Computed values

Within PBE0-D3(BJ)//ωB97X-D3(BJ), gaseous Hf(MeCp)2 (name: bis(methylcyclopentadienyl)hafnium) (remark: not checked against measurements; a ground state's spin is unsure; more diffuse functions might bind the anion more) is found to have an adiabatic electron affinity of 0.30 eV.